Computed values

## single interstitial Ge atom in a-ZrO<sub>2</sub>, midgap Fermi level
PBEsol on r2SCAN geometries results
remark: not checked against measurements; a learned potential made the glass
most stable charge state: 4 e

## added Ti atom in organosilicate glass (SiCOH), methyl-to-silicon ratio 2:3, midgap Fermi level
HSE06 on r2SCAN geometries results
remark: not checked against measurements; the glass is a bond-switching model; a higher charge may be more stable
most stable charge state: 1 e